crystal  symmetry  system  functional  remark  result
Pt3NiAl5  P3m1  Ga dopant on an Al site (GaAl) (site 4 of 5), 1/20 substitution  DFT-PBEsol  -  substitution energy E_sub 0.4 eV
SrMoF6  Fm-3m  -  DFT-r2SCAN  -  cell volume per atom 21 Å³ per atom
ZrCuGa (11-20) surface  P-6m2  6.2 Å thick layer  DFT-r2SCAN  -  mean nearest-neighbour (NN) spacing 2.560 Å; slab thickness between the outermost nuclei 4.433 Å; smallest interatomic separation 2.410 Å
Ta2Se  P4/nmm  Sb dopant on a Ta site (SbTa) (13-fold site), 6.25% Sb doping  OFR2  doubtful: the average over energy may be far from the value at the Fermi level itself, and can even change the other way  DOS near EF (about ±0.4 eV) 0.456 states/eV per atom